First-principles data

Within hybrid DFT (HSE06), tantalum incorporated on the aluminum sublattice in indium aluminum phosphide InAlP₂ (space group No. 115) is found to have a distance from the Ta atom to its nearest neighbour, P (charge -1) of 2.45 Å and a displacement of the Ta atom from the lattice site (charge -1) of 0.12 Å.